{"compound": "clean (110) facet of W", "system": "reaction [C8H18O3P]* + MoCl5 → Cl* + [C8H18O3P]MoCl4* at a full inhibitor layer of octylphosphonic acid (bound by OctPO3H2 → PC8H18O3* + ½ H2; 5.4 per nm²), less one molecule per cell,, 1.48 nm² cell, gas at 10 Pa", "method": "transition-state theory on r2SCAN+rVV10", "remark": "not checked against measurements; from a constrained structure, not a true saddle; the reference layer relaxed to a lower form; with estimated vibrations", "log10 of the reverse rate constant in s⁻¹ (400 °C)": 10.4}
{"compound": "bare Cu(111)", "system": "reaction [C6H5N]H* + AlEt3 → [C6H5N]AlEt2* + C2H6 (AlEt3 = triethylaluminium) at a full inhibitor layer of aniline (bound by aniline → C6H6N* + ½ H2; 5.4 per nm²), 1.48 nm² cell, gas at 10 Pa", "method": "transition-state theory on r2SCAN+rVV10", "remark": "not checked against measurements; a lower path may exist; from a constrained structure, not a true saddle; the final products' energy is unknown; with estimated vibrations", "log10 of the net rate per site in s⁻¹, ignoring competing reactions (150 °C)": -54.6, "log10 of the net rate per site in s⁻¹, ignoring competing reactions (250 °C)": -44.5, "log10 of the net rate per site in s⁻¹, ignoring competing reactions (350 °C)": -37.6}
{"compound": "a-SiO2 (4.1 OH/nm²)", "system": "reaction O-[C3H9Si]* + NiCp2 → O-Ni(C5H5)* + [C3H9Si]C5H5 (NiCp2 = bis(cyclopentadienyl)nickel) at a full inhibitor layer of (dimethylamino)trimethylsilane (bound by SiMe3(NMe2) + H* → SiC3H9* + C2H7N; 2.8 per nm²), less one molecule per cell,, 1.45 nm² cell, gas at 10 Pa", "method": "transition-state theory on rev-vdW-DF2//r2SCAN+rVV10", "remark": "not checked against measurements; a higher saddle may lie on the way; an unconfirmed saddle; one patch of a glass that a learned potential made; the slab has a lower form; with estimated vibrations", "log10 of the rate constant of the reaction from the adsorbed state in s⁻¹ (250 °C)": -21.1}
{"compound": "Si0.5Ge0.5(100):OH,H with OH on Si and H on Ge in each dimer, alternating sides along the row", "system": "reaction O-H* + MoO2Cl2 → O-MoOCl2(OH)*, 1.22 nm² cell, gas at 10 Pa", "method": "transition-state theory on rev-vdW-DF2//r2SCAN+rVV10", "remark": "this method missed its lab check on sticking probabilities; a lower, reacted state exists; one random arrangement of the alloy; the product can fall back, so it assumes a further step that takes 1 s; with estimated vibrations", "log10 of the net rate per site in s⁻¹, ignoring competing reactions (150 °C)": -3.5, "log10 of the net rate per site in s⁻¹, ignoring competing reactions (250 °C)": -5.6, "log10 of the net rate per site in s⁻¹, ignoring competing reactions (350 °C)": -6.9, "log10 of the net rate per site in s⁻¹, ignoring competing reactions (450 °C)": -7.9}
{"compound": "a-HfO2 (6.7 OH/nm²)", "system": "reaction [C6H5N]H* + ZrCp(NMe2)3 → [C6H5N]Zr(C5H5)(NMe2)2* + HNMe2 (ZrCp(NMe2)3 = (cyclopentadienyl)tris(dimethylamido)zirconium) at a full inhibitor layer of aniline (bound by aniline + OH* → C6H6N* + H2O; 4.2 per nm²), 1.19 nm² cell, gas at 10 Pa", "method": "transition-state theory on r2SCAN+rVV10", "remark": "not checked against measurements; from a constrained structure, not a true saddle; one patch of a glass that a learned potential made; with estimated vibrations", "log10 of the prefactor of the reaction from the adsorbed state in s⁻¹ (250 °C)": 9.7, "log10 of the rate constant of the reaction from the adsorbed state in s⁻¹ (250 °C)": -23.3}
{"compound": "clean TiN(100) surface", "system": "reaction Ru(EtCp)(NC4H4) → C11H12NRu* + H* (by C-H scission, on the surface's metal atoms; Ru(EtCp)(NC4H4) = (ethylcyclopentadienyl)(pyrrolyl)ruthenium) at a full inhibitor layer of butanethiol (bound by BuSH → C4H9S* + ½ H2; 5.6 per nm²), 1.78 nm² cell, gas at 10 Pa", "method": "transition-state theory on optB88-vdW//r2SCAN+rVV10", "remark": "not checked against measurements; a structure isn't fully relaxed; from a constrained structure, not a true saddle; the inhibitors move aside, over an unknown barrier; the reference layer relaxed to a lower form; with estimated vibrations", "log10 of the reaction probability per collision (250 °C)": -59.9}
{"compound": "bare Ru(0001)", "system": "reaction [C5H14NSi]* + Hf(MeCp)2Me2 → Me* + [C5H14NSi]Hf(MeCp)2Me* (Hf(MeCp)2Me2 = dimethylbis(methylcyclopentadienyl)hafnium) at a full inhibitor layer of (dimethylamino)trimethylsilane (bound by SiMe3(NMe2) → SiC5H14N* + ½ H2; 1.9 per nm²), 1.57 nm² cell", "method": "optB88-vdW//r2SCAN+rVV10", "remark": "not checked against measurements", "reaction energy (from the separated reactants to the adsorbed products) [eV]": -0.13}
{"compound": "amorphous Al2O3 with 7.2 OH per nm²", "system": "reaction O-H* + WOCl4 → O-WOCl3* + HCl at a full inhibitor layer of aniline (bound by aniline + OH* → C6H6N* + H2O; 4.5 per nm²), less one molecule per cell,, 1.11 nm² cell", "method": "optB88-vdW//r2SCAN+rVV10", "remark": "not checked against measurements; from a constrained structure, not a true saddle; one patch of a glass that a learned potential made; the slab has a lower form; the true top may be higher", "transition-state energy (relative to the separated reactants) [eV]": 1.19, "activation barrier (from the adsorbed state) [eV]": 2.10, "shift of the transition-state energy by the inhibitor (inhibited less uninhibited surface, each at its best site) [eV]": 2.49}
{"compound": "bare NiSi(010), in the setting Pnma, whose b is the shortest axis", "system": "reaction MoO2Cl2 → MoOCl2* + O* at a full inhibitor layer of butanethiol (bound by BuSH → C4H9S* + H*; 4.4 per nm²), 1.13 nm² cell", "method": "optB88-vdW//r2SCAN+rVV10", "remark": "not checked against measurements; other bonds change too; the slab has a lower form", "reaction energy (from the separated reactants to the adsorbed products) [eV]": -1.15}
{"compound": "Mo native oxide, modeled as a-MoO3 with 4.1 OH/nm²", "system": "reaction Ru(PhEt)(Et-chd) → C16H21Ru* + H* (by C-H scission; Ru(PhEt)(Et-chd) = (1-ethyl-1,4-cyclohexadiene)(ethylbenzene)ruthenium), 1.46 nm² cell, gas at 10 Pa", "method": "transition-state theory on rev-vdW-DF2//r2SCAN+rVV10", "remark": "this method missed its lab check on sticking probabilities; a by-product's leaving isn't counted; a lower path may exist; an upper limit; from a constrained structure, not a true saddle; its electronic state is in doubt; one patch of a glass that a learned potential made; other bonds change too; the product can fall back, so it assumes a further step that takes 1 s; with estimated vibrations", "log10 of the net rate per site in s⁻¹, ignoring competing reactions (150 °C)": -8.6, "log10 of the net rate per site in s⁻¹, ignoring competing reactions (250 °C)": -7.1, "log10 of the net rate per site in s⁻¹, ignoring competing reactions (350 °C)": -7.5, "log10 of the net rate per site in s⁻¹, ignoring competing reactions (450 °C)": -8.6}
{"compound": "disordered RuO2 adlayer on Ru(0001) with surface OH coverage of 3.8 per nm² (model of native RuOx on Ru)", "system": "reaction [C2H3O2]* + Ru(EtCp)2 → EtCp* + [C2H3O2]Ru(EtCp) (Ru(EtCp)2 = bis(ethylcyclopentadienyl)ruthenium) at a full inhibitor layer of acetic acid (bound by AcOH + OH* → C2H3O2* + H2O; 3.8 per nm²), 1.57 nm² cell, gas at 10 Pa", "method": "transition-state theory on optB88-vdW//r2SCAN+rVV10", "remark": "not checked against measurements; its electronic state is in doubt; no saddle was found; one patch of a glass that a learned potential made; the products lie above the transition state; with estimated vibrations", "log10 of the net rate per site in s⁻¹, ignoring competing reactions (150 °C)": -26.8, "log10 of the net rate per site in s⁻¹, ignoring competing reactions (250 °C)": -20.4, "log10 of the net rate per site in s⁻¹, ignoring competing reactions (350 °C)": -16.6}
{"compound": "a-Si2N2O with NH2, OH and NH surface densities of 1.7, 3.4 and 3.4 nm⁻²", "system": "reaction O-H* + RuCp2 → O-Ru(C5H5)* + CpH (RuCp2 = bis(cyclopentadienyl)ruthenium), 1.18 nm² cell", "method": "HSE06-D3(BJ)//r2SCAN+rVV10", "remark": "r2SCAN+rVV10 missed its lab check on barriers; its edge-sharing tetrahedra may be unusually reactive; one patch of a glass that a learned potential made; the slab has a lower form", "activation barrier (from the adsorbed state) [eV]": 2.50, "transition-state energy (relative to the separated reactants) [eV]": 1.65}
{"compound": "clean (0001) facet of Co", "system": "reaction C2H3O2* + H2O → AcOH + OH* at a full inhibitor layer of acetic acid (bound by AcOH → C2H3O2* + ½ H2; 6.8 per nm²), 1.47 nm² cell, gas at 10 Pa", "method": "transition-state theory on optB88-vdW//r2SCAN+rVV10", "remark": "r2SCAN+rVV10 missed its lab check on layers' densities and losses; an upper limit; from a constrained structure, not a true saddle; other bonds change too; with estimated vibrations", "log10 of the net rate per site in s⁻¹, ignoring competing reactions (150 °C)": 2.2, "log10 of the net rate per site in s⁻¹, ignoring competing reactions (250 °C)": 2.4, "log10 of the net rate per site in s⁻¹, ignoring competing reactions (350 °C)": 2.5, "log10 of the net rate per site in s⁻¹, ignoring competing reactions (450 °C)": 2.7}
{"compound": "bare β-Mo2N(001)", "system": "(dimethylamino)trimethylsilane adsorbed, 1.44 nm² cell", "method": "transition-state theory on optB88-vdW//r2SCAN+rVV10", "remark": "not checked against measurements; its electronic state is in doubt; r2SCAN+rVV10's magnetism here may be an artefact; the slab has a lower form", "Arrhenius activation energy of molecular desorption (250 °C) [eV]": 1.36, "log10 of the rate constant of molecular desorption in s⁻¹ (150 °C)": 3.4, "log10 of the rate constant of molecular desorption in s⁻¹ (250 °C)": 6.6, "log10 of the rate constant of molecular desorption in s⁻¹ (350 °C)": 8.7, "log10 of the rate constant of molecular desorption in s⁻¹ (450 °C)": 10.1}
{"compound": "Si(100)-(2×1), with one H on each dimer atom, carrying the product of Si-H* + Ru(tmm)(CO)3 → Si-Ru(CO)3(tmm·H)*", "system": "reaction Ru(CO)3(tmm·H)* + H2 → Ru(CO)2(tmm·H)(H2)* + CO, 1.18 nm² cell", "method": "ωB97M-V//r2SCAN+rVV10", "remark": "not checked against measurements; from a constrained structure, not a true saddle; the precursor's own reaction is doubtful", "transition-state energy (relative to the separated reactants) [eV]": 1.21}
{"compound": "amorphous WO3 with 4.1 OH per nm² (a model of tungsten's native oxide), carrying the product of O-H* + Ru(dmbd)(CO)3 → O-Ru(CO)3(dmbd·H)*", "system": "H2 adsorbed, 1.46 nm² cell", "method": "r2SCAN+rVV10", "remark": "not checked against measurements; one patch of a glass that a learned potential made", "molecular adsorption energy (negative if bound) [eV]": -0.11}